{"formula": "B1 zirconium carbide", "xc": "DFT (PBE)", "density [g/cm³]": 6.572, "average nearest-neighbor distance [angstrom]": 2.354, "a [angstrom]": 4.708, "mean distance d_avg of the 6 nearest atoms from the Zr site [angstrom]": 2.354, "observed": "density 6.73 g/cm³ (cubic, 293 K), a = 4.69 Å (face-centred cubic)"}